Calculated properties

Q: What does PBE0-D3(BJ)//ωB97X-D3(BJ) give for the gas-phase dissociative ionization e⁻ + FeF(CO)4 → Fe(CO)4 + F⁺ + 2 e⁻ (remark: not checked against measurements; a ground state's spin is unsure)?
A: The thermochemical threshold at 0 K is 21.08 eV.

Task: estimate the DD-RSH-CAM result for Mo on C's site in C (Fd-3m).
Answer: Mo–C nearest-neighbour bond length for charge +2 1.80 Å, off-center displacement of Mo (charge state +2) 0.55 Å, Mo–C nearest-neighbour bond length for charge +1 1.83 Å, off-center displacement of Mo (charge state +1) 0.13 Å, Mo–C nearest-neighbour bond length for charge 0 1.84 Å and off-center displacement of Mo (charge state 0) 0.04 Å

Task: estimate the ωB97M-V//ωB97X-D3(BJ) result for the gas-phase dissociative ionization e⁻ + HfCl2(OMe) → HfCl2⁺ + OCH3 + 2 e⁻ (remark: not checked against measurements).
Answer: thermochemical threshold at 0 K 12.74 eV

Task: estimate the transition-state theory on r2SCAN+rVV10 (no better than guessing on published processes) result for the initial uptake of tetrakis(tert-butoxo)hafnium after the inhibitor aniline (100 Pa; a layer with a one-molecule gap in each cell wherever it stays) on bare Cu(111) versus amorphous Si3N4 with 4.3 NH2 and 4.3 NH per nm² (precursor at 10 Pa) (remark: this method missed its lab check on sticking probabilities; first steps on ideal surfaces, not a film's selectivity; one patch of a glass that a learned potential made; the slab has a lower form; this approach missed its lab check on selectivity; uptake on Cu(111) is rough).
Answer: base-10 logarithm of the uptake rate on Cu(111) relative to Si₃N₄ at 150 °C -33.6 and base-10 logarithm of the uptake rate on Cu(111) relative to Si₃N₄ at 250 °C -27.6

Task: estimate the HSE06 (relaxed in HSE06) result for F_O in amorphous In-Ga-Zn-O (In:Ga:Zn = 2:1:2) (original local environment of the O site: 1 Zn at 1.88 Å, 1 Ga at 2.07 Å, 2 In at 2.16 and 2.34 Å) (remark: a learned potential made the glass; not checked against measurements; one site in one model).
Answer: reaction energy for filling the oxygen vacancy with ½F₂ (charge state 0 → +1, Fermi level at the CBM, negative if favorable) -4.68 eV and reaction energy for filling the oxygen vacancy with ½F₂ (charge state +2 → +1, Fermi level at the CBM, negative if favorable) -4.08 eV

Q: What does r2SCAN-D4//PBE0-D3(BJ) give for the gas-phase reaction MoCp(allyl)(CO)2 → MoCp(CO)2 + allyl (remark: not checked against measurements; a ground state's spin is unsure)?
A: The bond dissociation enthalpy, ΔH_298 is 314.6 kJ/mol.

Q: What does transition-state theory on PBE0-D3(BJ) give for the gas-phase reaction W(OMe)5 → WH(OMe)4 + HCHO (remark: not checked against measurements; the saddle lies below the separated products; the functionals disagree widely)?
A: The base-10 logarithm of the high-pressure limiting rate constant (in s⁻¹) at 200 °C is -7.7, the base-10 logarithm of the high-pressure limiting rate constant (in s⁻¹) at 300 °C is -4.1 and the base-10 logarithm of the high-pressure limiting rate constant (in s⁻¹) at 400 °C is -1.6.

Task: estimate the transition-state theory on HSE06-D3(BJ)//r2SCAN+rVV10 with a ωB97M-V cluster correction result for the etch step (*Ge)3GeH + H2O(g) + NH3(g) → (*Ge)3Ge(OH) + H2(g) + NH3(g) (H2O replacing H, with NH3 as the proton's relay) on Ge(111) with a single hydrogen atom chemisorbed on each first-layer germanium atom (supercell cross-section 1.25 nm²) (remark: r2SCAN+rVV10 missed its lab check on barriers).
Answer: log₁₀ of the surface reaction rate constant k (s⁻¹) from the adsorbed state at 25 °C -16.0, log₁₀ of the surface reaction rate constant k (s⁻¹) from the adsorbed state at 250 °C -4.7 and log₁₀ of the surface reaction rate constant k (s⁻¹) from the adsorbed state at 600 °C 1.3

Q: What does DFT (PBEsol) give for SiO2 (P3121) (α-quartz structure, in hydrostatic tension)?
A: The mean stress σ_m in hydrostatic tension at 0.8% mean normal strain is 0.69 GPa, the mean stress σ_m in hydrostatic tension at 2% mean normal strain is 1.57 GPa, the mean stress σ_m in hydrostatic tension at 2.5% mean normal strain is 1.89 GPa, the mean stress σ_m in hydrostatic tension at 3% mean normal strain is 2.24 GPa, the mean stress σ_m in hydrostatic tension at 3.5% mean normal strain is 3.51 GPa and the mean stress σ_m in hydrostatic tension at 3.8% mean normal strain is 4.43 GPa.

Task: estimate the HSE06 on r2SCAN+rVV10 geometries result for antipolar Hf₀.₅Zr₀.₅O₂ (orthorhombic, Pbca, No. 61) with cation-site occupancies of 3.12% Gd and 3.12% Ga and a compensating O-site vacancy fraction of 1.56% (zero stress, one Hf₁₅Zr₁₅GdGaO₆₃ special quasirandom structure (SQS)) (remark: not checked against measurements; 4f levels left out).
Answer: calculated E_g (counting any defect levels) 5.34 eV

Task: estimate the r2SCAN meta-GGA result for diffusion of the As interstitial or interstitialcy along the Σ5 (310)[001] symmetric tilt grain boundary in diamond-cubic Si (charge state 0) (remark: not checked against measurements).
Answer: E(segregated defect) − E(same defect in bulk Si) -1.54 eV

Task: estimate the RPBE on r2SCAN geometries result for vacancy-mediated migration of Mn in tantalum heminitride (P-31m) (substitutional on the Ta site, paired with V_Ta).
Answer: μ(Mn) in the lowest-energy state 2.89 Bohr magnetons

Q: What does PBEsol on rescaled r2SCAN geometries give for interstitial F (Fᵢ) diffusion in Mo₃Al intermetallic (Pm-3n) (remark: not checked against measurements)?
A: The migration barrier for 3D diffusion without ZPE correction is 0.25 eV and the 3D diffusion barrier with r2SCAN zero-point correction is 0.22 eV.

Task: estimate the transition-state theory on rev-vdW-DF2//r2SCAN+rVV10 result for MoOCl4 adsorbed on a full inhibitor layer of ethanol (bound by EtOH + OH* → C2H5O* + H2O; 5.4 per nm²) on amorphous Al2O3 with 7.2 OH per nm² (1.11 nm² cell, gas at 10 Pa) (remark: not checked against measurements; one patch of a glass that a learned potential made; the slab has a lower form; with estimated vibrations).
Answer: base-10 logarithm of the equilibrium fractional coverage of the intact adsorbate at 400 °C, without reactions -9.9

Q: What does r2SCAN ΔSCF on r2SCAN+rVV10 geometries give for an F atom (in C4F5; bonded to C; F-C 1.42 Å; one of 4 alike) of reacted hexafluorobutadiene (split into C4F5 (on Ni and Si) and F (on Si)) on pristine NiSi(010) in the Pnma setting with b as the smallest lattice parameter (adsorbed at a surface density of 0.89 × 10¹⁴ per cm²) (remark: its lab check passed, but had no case like this; the thin slab distorts; the surface is metastable, as it has a lower form; other products may be lower)?
A: The F 1s binding energy (referenced to the Fermi level, calibrated to one measured line) is 685.74 eV.

Task: estimate the r2SCAN+rVV10 result for a free-standing (01-11) film of 6 cation layers cut from hexagonal (P-3m1) La2O3 (Miller indices referred to a 3.9 × 3.9 × 6.1 Å cell, 2×1 surface cell, 3 HCl adsorbed per 55 Å² cell on each surface) (remark: not checked against measurements; sensitive to the arrangement of H).
Answer: absolute difference in E_vac between the top and bottom surfaces 0.04 eV and ionisation energy minus that of the adsorbate-free film (taken from the bulk valence band edge, mean of both sides) 2.23 eV

Task: estimate the HSE06-D3(BJ)//r2SCAN+rVV10 result for the reaction O-H* + SiMe3(NHSiMe3) → O-SiMe3* + SiMe3(NH2) (SiMe3(NHSiMe3) = hexamethyldisilazane) on amorphous HfO2 with 6.7 OH per nm² (1.19 nm² cell) (remark: r2SCAN+rVV10 missed its lab check on barriers; a lower path may exist; one patch of a glass that a learned potential made).
Answer: E_TS − E_IS, with the adsorbed state as initial state (IS) 1.05 eV and ΔE‡ relative to the separated reactants -0.27 eV

Q: What does rev-vdW-DF2 give for Ti(CH2)(CH3)Cp2 adsorbed on Si-terminated C54-TiSi2(111)?
A: The net charge of the adsorbed species by Bader analysis is -0.67 e, the ΔΦ upon adsorption (1 adsorbate per 1.82 nm²) is -0.71 eV and the top harmonic vibrational frequency of the adsorbed species is 3163 cm⁻¹.

Task: estimate the RPBE result for NH₃/c-TaN(100), clean surface, distorted (molecularly adsorbed at 0.65 per nm²) (remark: the thin slab distorts; the surface is metastable, as it has a lower form).
Answer: shortest adsorbate–surface N–Ta distance 2.33 Å

Q: What does r2SCAN+rVV10 give for an orthorhombic (Pca2_1) Hf₀.₅Zr₀.₅O₂(001) ferroelectric capacitor with Mo(110) electrodes at zero bias (8 cation planes thick, ordered alloy, bcc Mo strained to fit the film, abrupt single-domain model, polarization counted from cubic fluorite, polarized from bottom to top, with one O vacancy between cation planes 3 and 4 from the bottom, on a site that is fourfold in the bulk, one per 79 Å², neutral cell, planes counted from the interface that the polarization points away from) (remark: not checked against measurements)?
A: The DOS(E_F) of cation plane 1 is 0.096 per eV per cation, the DOS(E_F) of cation plane 2 is 0.0058 per eV per cation, the DOS(E_F) of cation plane 3 is 0.0026 per eV per cation, the DOS(E_F) of cation plane 4 is 0.0020 per eV per cation, the DOS(E_F) of cation plane 5 is 0.00012 per eV per cation and the DOS(E_F) of cation plane 6 is 0.00068 per eV per cation.

Q: What does HSE06 ΔSCF on r2SCAN+rVV10 geometries give for a surface N atom (bonded to 2 H and Si, and to Ga of the adsorbate; 0.8 Å below the adsorbate-free surface's top heavy atom) beside intact adsorbed GaEt3 on NH₂/NH-terminated a-Si₃N₄ (4.3 NH₂ nm⁻², 4.3 NH nm⁻²) (adsorbed at a surface density of 0.86 × 10¹⁴ per cm²) (remark: its lab check passed, but had no case like this; one small patch, and a learned potential made the glass; the surface is metastable, as it has a lower form)?
A: The N 1s BE (vs. E_vac of the adsorbate-free surface, one-point calibration to experiment) is 402.97 eV and the nitrogen 1s core-electron binding energy shift (ΔCEBE) from the same level in the substrate is 1.90 eV.

Task: estimate the optB88-vdW//rev-vdW-DF2 result for Br atom transfer from adsorbed SiBr₂I to the Si-terminated TaSi₂(10-12) surface, leaving SiBrI* (remark: not checked against measurements).
Answer: ΔE_rxn (species adsorbed separately) -0.19 eV

Q: What does r2SCAN+rVV10 give for a full inhibitor layer of dichlorodimethylsilane (bound by SiMe2Cl2 → SiC2H6* + 2 Cl*) on bare W(110) (1.48 nm² cell, 2.0 molecules per nm²) (remark: this method missed its lab check on layers' densities and losses; its electronic state is in doubt)?
A: The mean reaction energy, ΔE_rxn, per molecule is -3.46 eV and the reaction energy for refilling the vacancy left by the most weakly bound molecule is -3.30 eV.

Q: What does DFT-LDA give for α-PbO₂-type TiO₂ co-doped with 2 Sc on Ti sites and 2 F on O sites in 8 formula units (most stable configuration found, fully relaxed cell) (remark: the same calculation in r2SCAN+rVV10 missed its lab check; these methods wrongly put other TiO2 phases below rutile; the α-PbO2-type cell's phonons weren't tested)?
A: The ΔE_tot w.r.t. the rutile-type phase is -34.4 meV per formula unit.